Formula  Case  Functional  Remark  Result
gaseous CuF⁻  doublet, anion of: copper monofluoride  ωB97X-D3(BJ)  -  Cu–F distance 1.873 Å
gaseous CuF(dmap)⁺  triplet, cation of: (1-dimethylamino-2-propoxo)fluorocopper  ωB97X-D3(BJ)  a ground state's spin is unsure; the ion is at best metastable  Cu–F distance 1.734 Å; Cu–O distance 1.907 Å; Cu–N distance 1.986 Å; F–Cu–N interatomic angle 103 °; F–Cu–O interatomic angle 169 °; N–Cu–O interatomic angle 88 °